Simulation summary

Within PBEsol on HSE06 geometries, Pd on Ga's site in zinc-blende GaAs (F-43m) (charge 0, spin 3/2, about Td symmetry, nucleus: As with 4 Ga at 2.45 to 2.46 Å, 10.12 Å from the atom with the most spin, mean of 12 alike) (remark: the ground state is unsure; the isotropic part lacks core polarization; in a test radical the isotropic part was over 25% off the all-electron value) is found to have an isotropic hyperfine coupling to arsenic-75 of 4.46 MHz and a ⁷⁵As anisotropic hyperfine constant b (A∥ = a + 2b) of 0.94 MHz.